Computed values

formula, theory, remark, splitting to the next level [meV]
+0.6%-strained GaP with magnesium doping of 1×10¹³ cm⁻³, effective-mass theory with HSE06 parameters and dopant level, the next with an even envelope, 32.6